According to ωB97M-V//r²SCAN+rVV10, the reaction Ni* + 2 Cl* + 2 NMe3(g) → NiCl2(NMe3)2(g) at the added Ni atom (originally bonded to 4 Cl) on NiCl2(10-14) with one added NiCl2 unit (1.44 nm² cell) (remark: not checked against measurements) has an overall reaction energy per atom removed of -1.23 eV.
At the r²SCAN+rVV10 level, the reaction Ni* + 2 F* + 2 Zn(C2H5)2(g) → Ni vacancy + Ni(C2H5)2(g) + 2 ZnF(C2H5)(g) at a top Ni atom (originally bonded to 5 F) on (110) surface of NiF$_{2}$ (1.20 nm² cell) (remark: this method missed its lab check on which materials etch) shows an overall reaction energy per atom removed of 4.83 eV.
According to HSE06-D3(BJ)//r²SCAN+rVV10, the reaction Y* + 3 F* + Hhfac(g) → YF2(hfac)(g) + HF(g) at the added Y atom (originally bonded to 6 F) on YF$_{3}$(010) + 1 YF$_{3}$ unit (1.66 nm² cell) (remark: r2SCAN+rVV10 missed its lab check on which materials etch) has an overall reaction energy per atom removed of 2.50 eV.
According to ωB97M-V//r²SCAN+rVV10, the reaction Zr* + 4 CF3COOH(g) → Zr vacancy holding 4 H + Zr(CF3COO)4(g) at a top Zr atom (originally bonded to 6 O) on clean monoclinic ZrO$_{2}$($\bar{1}$11) surface (1.33 nm² cell) (remark: r2SCAN+rVV10 missed its lab check on which materials etch) has an overall reaction energy per atom removed of -1.56 eV.